First-principles data

tetragonal intermetallic Sc3CoNiPt (space group I4/mmm, tetragonal) by PET-OMat-S (machine-learned potential) -> Hill shear modulus 38.40 GPa, isotropic Young's modulus in the Voigt–Reuss–Hill (VRH) scheme 103.8 GPa, frequency of the highest optical mode at Γ in the computed cell 267.1 1/cm, energy relative to the composition-weighted average of Sc3CoNi2 and Sc3CoPt2 in their P4/mmm forms -10.96 meV atom⁻¹, νH 0.351, vL (polycrystal) 4.717 km/s
trigonal Al4AsP3 (space group P3m1, trigonal) by PET-OMat-S (machine-learned potential) -> Hill shear modulus 44.41 GPa, isotropic Young's modulus in the Voigt–Reuss–Hill (VRH) scheme 111.8 GPa, C11 141.9 GPa, C12 53.31 GPa, C13 35.85 GPa, C33 160.7 GPa
triclinic Ag2InAlTe2Se2 (space group P1, triclinic) by MACE-MPA-0 (machine-learned potential) -> Hill shear modulus 14.18 GPa, isotropic Young's modulus in the Voigt–Reuss–Hill (VRH) scheme 38.09 GPa, νH 0.343, vL (polycrystal) 3.346 km/s, polycrystalline transverse sound velocity 1.635 km/s, Debye temperature derived from elastic moduli 175.7 K
MgZn3Se2Te2 (space group P3m1) by PET-MAD-S 1.6 (machine-learned potential) -> Hill shear modulus 21.85 GPa, isotropic Young's modulus in the Voigt–Reuss–Hill (VRH) scheme 56.83 GPa, C11 76.99 GPa, C12 32.29 GPa, C13 28.03 GPa, C33 97.79 GPa